Calculated properties

Within optB88-vdW, TiHf2Te6 [R-3] is found to have an E_form of -0.93 eV atom⁻¹.
ZrCuIn [F-43m] was studied in RPA@r2SCAN, where its E_form equals -0.27 eV atom⁻¹.
Within r2SCAN+rVV10, Sn3TeSe8 [R-3m] is found to have a mean density of states in a window of roughly ±0.4 eV centred on EF of 0.120 states/eV per atom.
PoTeSe4 [P2/m] was studied in r2SCAN+D3(BJ), where its minimum distance from Po to its nearest neighbors equals 2.874 Å and its distance from polonium to the furthest atom in its first coordination sphere equals 2.884 Å.